Computed values

interstitial H near the interface of amorphous Al2O3 on amorphous InGa3Zn2O8, 3.0 Å into the amorphous InGa3Zn2O8 from interface 2, bonded to 1 O at charge +1, bonded to 1 Ga + 1 In at charge -1 | HSE06 hybrid DFT (remark: one site in one model; a metastable level; the glass itself may hold the carrier; not converged with the cell's size; this method missed its lab check) | ε(0/-1) − E_VBM, a-InGa3Zn2O8: 0.63 eV | CTL (0/-1) depth below the a-InGa3Zn2O8 CBM: 2.24 eV | ε(0/-1) − E_VBM, a-Al2O3: 0.23 eV | CTL (0/-1) depth below the a-Al2O3 CBM: 5.20 eV
O⁻ + AsH2 dissociation channel of isolated As(O)H2⁻ | ωB97M-V//ωB97X-D3(BJ) (remark: not checked against measurements) | energy change on dissociation at 0 K: 4.01 eV
the reaction CH3C(C)C(CH2)CH3* → CH3C(C)C(CH)CH3* + H* on Ru/Si-terminated CsCl-type RuSi(110) | optB88-vdW//rev-vdW-DF2 (remark: not checked against measurements) | reaction energy with each species adsorbed separately: 0.49 eV
the gas-phase reaction HfCp(NMe2)3 + NH3 → HfCp(NH2)(NMe2)2 + HNMe2 | r²SCAN-D4//PBE0-D3(BJ) (remark: not checked against measurements; the barrier from the reactants' complex may be much higher) | one-step barrier height in enthalpy at 298 K with respect to the free reactants: 23.7 kJ mol⁻¹